Simulation summary

K2La2Ti3O10 (space group I4/mmm) by MACE-MPA-0 (machine-learned potential) -> volume per atom 14 Å^3/atom